Calculations on the band of the antisymmetric Hf-O stretch of O bonded to four Hf (mixed with the antisymmetric Hf-O stretch of O bonded to three Hf; one mode per cell) at the reacting site after the step HfCl4 → HfCl3* + Cl* on bare monoclinic HfO2(-111) (1.3 nm² cell) with r2SCAN+rVV10 (remark: the product may have lower forms) yield an average length of the stretching bonds of 2.230 Å and a Cartesian force constant of the bonded pair projected onto the bond axis of 3.0 eV/Å².

With DFT-r2SCAN, we obtain for an O atom (bonded to 1 Ga and 3 Zn; 3.79 Å from the defect) at an O vacancy (charge 0; the missing O was bonded to 1 Ga and 3 Zn; nearest metals Zn at 1.4 Å, Zn at 1.8 Å, Zn at 1.8 Å, Ga at 3.2 Å and Zn at 3.2 Å) in amorphous Ga-Zn oxide (Ga:Zn = 1:2) (remark: such values missed their lab check; a learned potential made the glass; includes a lasting rearrangement of the glass) a ¹⁷O QCC (C_Q) of 3.40 MHz and an asymmetry parameter η of the electric field gradient tensor of 0.57.

With r2SCAN-D4/SMD//B3LYP-D4, we obtain for Ge(OH)–OGeOH + H$_{3}$O⁺(aq) (Ge–O acid hydrolysis, GeO cluster model) (1 M etchant, 3 more waters treated explicitly, associative channel) (remark: this method missed its lab check; the change with temperature is unreliable) a decadic logarithm of the Eyring–Polanyi rate per bond in s⁻¹ at 80 °C with etchant at 1 mol dm⁻³ of 7.6 and a decadic logarithm of the Eyring–Polanyi rate per bond in s⁻¹ at 160 °C with etchant at 1 mol dm⁻³ of 6.8.

With DFT-r2SCAN, we obtain for an O atom (bonded to 1 In and 2 Ga; 3.01 Å from the defect) at interstitial H (charge -1; as a hydroxyl; nearest metals Zn at 2.3 Å, Zn at 2.4 Å, In at 2.4 Å, Zn at 2.5 Å and Ga at 3.3 Å) in amorphous In-Ga-Zn-O (In:Ga:Zn = 2:1:2) (remark: such values missed their lab check; a learned potential made the glass; it may ionize in a larger cell; metals trap two of the electrons, and in HSE06 such forms are almost never as stable as charge +1) a ¹⁷O QCC (C_Q) of 5.33 MHz and an asymmetry parameter η of the electric field gradient tensor of 0.38.

With r2SCAN+rVV10, we obtain for a Si atom (in SiH3; bonded to 3 H, and to O and Cu of the surface) of reacted SiH4 (split into SiH3 (on Cu and O) and H (on Cu)) on clean Cu$_{2}$O(111) (adsorbate coverage of 0.81 per nm²) (remark: another termination may be more stable; the surface is metastable, as it has a lower form; includes a rearrangement of the slab; other products may be lower) a length of the shortest silicon–hydrogen bond of 1.48 Å, a largest bond length d(Si–H) of 1.60 Å, a bond length between adsorbate Si and surface O of 1.63 Å, a bond length between adsorbate Si and surface Cu of 2.52 Å and a vertical distance above the highest heavy atom of the adsorbate-free surface of 1.4 Å.

With r2SCAN+rVV10, we obtain for SiF$_{4}$ on fluorinated bixbyite Y$_{2}$O$_{3}$(111) (3.1 bridging F/nm²) (adsorbed as the whole molecule, 0.52 per square nanometre) a closest bonding distance of adsorbate F to surface Y of 2.35 Å, a closest bonding distance of adsorbate Si to surface O of 1.65 Å and a largest change in Si–F bond distance upon adsorption of 0.144 Å.

Calculations on the reaction CH3NC(CH3)NCH* + O* → CH3NC(CH3)NC* + OH* on Co(0001) with rev-vdW-DF2 (remark: this method missed its lab check) yield an activation energy relative to the separately adsorbed reactants of 1.30 eV.

With DFT-PBEsol, we obtain for Ni/Pt(100), single adatom at a close-packed step an energy change on moving from the terrace to the foot of the step of -0.172 eV.

With DFT-r2SCAN, we obtain for a Si dangling bond (backed by three Si) near the interface of HfO2 on Si(001) (0.7 Å into the Si from interface 2, the lower (001) face of Si against HfO2, total charge 0, reaction: Si-Cl + H2O → Si-OH + HCl) (remark: one path at one site in one model; an end point may not be fully relaxed; not checked against measurements) a ΔE$_{IS}$ relative to a lone neutral passivated DB and H$_{2}$O gas of 0.38 eV.

Calculations on a C atom (in C8H20N2Si; bonded to 3 H and C; 3.1 Å above the adsorbate-free surface's top heavy atom; one of 2 alike) of reacted SiH2(NEt2)2 (split into C8H21N2Si (on Mo) and H (on Mo)) on clean Mo(110) surface (adsorbate coverage of 0.65 per nm²) with r2SCAN+rVV10 (remark: other products may be lower) yield a length of the shortest carbon–hydrogen bond of 1.09 Å, a largest bond length d(C–H) of 1.11 Å and a carbon–carbon bond length of 1.52 Å.

Calculations on N migration by the interstitial mechanism in TiB2 (space group P6/mmm) (at the highest saddle for diffusion in three dimensions, N next to 2 B) with DFT-r2SCAN yield a net Bader charge of nitrogen of -2.09 e and a N Bader volume of 9.3 Å^3.

Calculations on the elementary step Si$_{2}$H$_{6}$* → SiH$_{3}$SiH$_{2}$* + H* on tetragonal WSi$_{2}$(112) (Si termination) with CO pre-adsorbed at 9.6 per nm² (slab area 1.24 × 10⁻¹⁴ cm² per cell) with harmonic transition-state theory on optB88-vdW//rev-vdW-DF2 (remark: the same calculation in rev-vdW-DF2 missed its lab check on clean surfaces' barriers; the surface itself rearranges; the layer rearranges into a lower form than its reference; an adsorbed state may be short-lived; the layer has a lower arrangement that the search missed; counts from the reactant's rearranged layer; the search may have missed a lower arrangement of the layer; may include a further rebuilding of the surface; the layer is metastable) yield a log10 k$_{fwd}$ (s⁻¹) at 200 °C of -7.7, a log10 k$_{fwd}$ (s⁻¹) at 300 °C of -4.2 and a log10 k$_{fwd}$ (s⁻¹) at 400 °C of -1.8.

With LC-ωPBE-D3(BJ)/SMD//B3LYP-D4, we obtain for NH$_{2}$O⁻-induced rupture of the Si–H bond of Si(OH)$_{3}$-H in aqueous media (1 M etchant, 3 more waters treated explicitly, associative channel) (remark: this method missed its lab check) a ΔG$_{RC}$ relative to isolated reactants (T = 25 °C) of -27.0 kJ/mol, a ΔG$_{TS1}$ relative to the sum of the isolated reactants (Si–O bond making, T = 25 °C) of 14.7 kJ/mol, a relative Gibbs energy of intermediate 1 (adduct, 25 °C, separated reactants = 0) of 3.1 kJ/mol, a ΔG of TS2 vs. separated reactants (Si–H cleavage, 25 °C) of 43.4 kJ/mol, a Gibbs energy of the 2nd intermediate with respect to the infinitely separated reactants at 25 °C (bond ruptured, new group attached to the centre) of 18.6 kJ/mol and a Gibbs free energy of the product complex relative to the separated reactants at 25 °C of -89.3 kJ/mol.

Calculations on the reaction O-GaCl2* + H2O → O-GaCl(OH)* + HCl (co-reactant's ligand exchange; following O-H* + GaCl3 → O-GaCl2* + HCl; the grafted Ga is bonded to one O and one OH of the surface) on hydroxylated bixbyite In$_{2}$O$_{3}$(111) with 3.4 bridging OH/nm² (slab model with a 1.78 nm² lateral cell) with HSE06-D3(BJ)//r2SCAN+rVV10 (remark: not checked against measurements) yield an adsorption energy of the reactant before it reacts (negative values mean binding) of -1.02 eV, an E(separated products) − E(separated reactants) of 0.73 eV, an energy of the adsorbed products relative to the separated reactants, before desorption of 0.24 eV and a product desorption energy of 0.48 eV.

With LAK on r2SCAN geometries, we obtain for an O atom (bonded to 1 Ga and 2 Zn; to 1 In, 1 Ga and 2 Zn without the defect; 3.80 Å from the defect) at an O vacancy holding one H (charge -1; as H on metal; the missing O was bonded to 2 In, 1 Ga and 1 Zn; nearest metals Ga at 2.1 Å, In at 2.2 Å, Zn at 2.2 Å, In at 2.4 Å and Zn at 3.2 Å) in amorphous In-Ga-Zn-O (In:Ga:Zn = 1:3:2) (remark: such values missed their lab check; a learned potential made the glass; it may ionize in a larger cell; metals trap two of the electrons, and in HSE06 such forms are almost never as stable as charge +1) a ¹⁷O QCC (C_Q) of 2.17 MHz.

Calculations on a complex of a substitutional Be impurity at the Ga site and a substitutional B impurity at the Ga site in wurtzite gallium nitride (charge 0, spin 1/2, about Cs symmetry, nucleus: Ga with 4 N at 1.92 to 2.01 Å, 2.01 Å from the atom with the most spin, mean of 2 alike) with r2SCAN on HSE06 geometries (remark: the isotropic part lacks core polarization; in a test radical the isotropic part was over 25% off the all-electron value) yield a Fermi contact term for ⁶⁹Ga of -92.3 MHz and a Ga-69 dipolar hyperfine constant A$_{dip}$ (A∥ = A$_{iso}$ + 2A_dip) of -1.88 MHz.

With TASK on r2SCAN geometries, we obtain for cubic BN (F-43m) with C on 3.12% of the N sites (2.7×10²¹ cm⁻³) (periodic array of neutral dopants, at the undoped r2SCAN lattice, site symmetry -43m, no spin-orbit coupling) (remark: not checked against measurements; another form is close in energy, and other methods may prefer it) a depth of the Fermi level below the VBM of 0.265 eV and an energy difference between the conduction band edge and the Fermi level (E$_{c}$ − E$_{F}$) of 5.446 eV.

With DFT-HSE06, we obtain for O vacancy close to the Ge(001)/HfO$_{2}$ interface (3.5 Å into amorphous HfO$_{2}$ from interface 2, the lower (001) face of Ge against HfO$_{2}$, site bonded to 3 Hf) (remark: one site in one model; the defect moves or rebonds away from this site; a lower structure may be missing; this method missed its lab check; includes rebonding) an offset ΔQ of the potential energy minima in the configuration coordinate diagram, +2/0 of 13.1 amu^½ Å.

With DFT-HSE06, we obtain for Ta on Hf's site near the interface of monoclinic HfO2(001) on amorphous SiO2 (site 1.0 Å inside monoclinic HfO$_{2}$, counted from interface 2, coordinated to 7 O) (remark: one site in one model; this method missed its lab check) an A$_{iso}$(181Ta) of the atom with the highest spin population, q = 0 of -360.5 MHz.

Calculations on near-interfacial O_i defect in an a-HfO$_{2}$/a-InGaZnO$_{4}$ stack (InGaZnO$_{4}$ (amorphous), 1.6 Å in from interface 1, first coordination shell 1 In + 1 O + 1 Zn at defect charge 0 vs. 1 Hf + 1 In + 1 Zn at -2) with HISS (remark: one site in one model; includes a wider rearrangement of the stack; not converged with the cell's size; the same calculation in HSE06 missed its lab check) yield an effective electron correlation energy, U_eff, of the defect in charge state -1 of -1.01 eV.

With DD-PBE0 on HSE06 geometries, we obtain for Ca on Zr's site next to N on O's site in monoclinic ZrO2 (space group P21/c) (charge +2, spin 1/2, on the O site with 3 Zr at a mean 2.09 Å, about C1 symmetry, nucleus: Ca with 6 O at 2.17 to 2.37 Å and 1 N at 2.94 Å, part of the defect, 2.94 Å from the atom with the most spin) (remark: the isotropic part lacks core polarization) a ⁴³Ca Fermi-contact hyperfine constant of 0.48 MHz and an anisotropic ⁴³Ca hyperfine constant b (A∥ = a + 2b) of -0.17 MHz.

With DFT-HSE06, we obtain for a complex of a substitutional Mg impurity at the Zn site and a substitutional Ag impurity at the Zn site in wurtzite zinc oxide (space group P6$_{3}$mc) (charge 0, spin 1/2, about C1 symmetry, nucleus: O with 3 Zn at 1.94 to 1.99 Å and 1 Ag at 2.08 Å, 2.08 Å from the atom with the most spin) an oxygen-17 hyperfine interaction tensor eigenvalue closest to zero of 2.27 MHz, a principal component of A(¹⁷O) with the second-largest magnitude of 2.42 MHz, a ¹⁷O A-tensor eigenvalue of largest magnitude of -79.6 MHz and a core-polarisation term of the isotropic ¹⁷O HFCC of 23.3 MHz.

With DFT-r2SCAN, we obtain for a substitutional W impurity at the Ga site in cubic gallium phosphide (defect charge of -1) an average partial charge from Bader analysis of 4 phosphorus atoms 2.3 Å away from the defect center of -0.79 e, an average partial charge from Bader analysis of 3 gallium atoms 3.8 Å away from the defect center of 0.77 e and an average partial charge from Bader analysis of 8 gallium atoms 3.9 Å away from the defect center of 0.77 e.

With ωB97X-D3(BJ), we obtain for the entrance-channel complex of the gas-phase HfI$_{4}$ + PH$_{3}$ → Hf(PH$_{2}$)I$_{3}$ + HI protolysis (spin-zero state) a Hf–I distance (bond broken in the reaction) of 2.68 Å, a Mayer bond order (MBO) of the Hf–I bond cleaved during the reaction of 1.12, a H–P distance (bond broken in the reaction) of 1.41 Å, a Mayer bond order (MBO) of the H–P bond cleaved during the reaction of 0.95, a d(Hf–P) for the bond formed by the reaction of 2.74 Å and a Hf-P Mayer bond order (bond formed by the reaction) of 0.51.